Computed values

formula & symmetry & system & functional & fault energy [mJ/m²] \\
\hline
BeTe (beryllium telluride) & F-43m & (111) ISF & PBEsol on r2SCAN geometries & 16.1 \\